Calculated properties

Q: What does a mean-field microkinetic model on r2SCAN+rVV10//rev-vdW-DF2 (worse than guessing on published processes) give for a TiCl$_{4}$/purge/Al(C$_{2}$H$_{5}$)$_{3}$/purge thermal ALD cycle for TiAl on γ-TiAl(110) (Al-terminated) (doses: 10 Pa for 2 s then 100 Pa for 10 s, with 5 s purges) (remark: this model missed its lab check; saturation is unsure, as dense layers rebuild the surface; the slab's lower magnetic state isn't used; no growth of TiAl, with solid TiC favoured; that may be false, as this functional puts deposition too far uphill; the outcome rests on a by-product's vapour pressure, which is very unsure)?
A: The net growth per cycle (GPC) of Ti at 200 °C is 0.00 atoms/nm².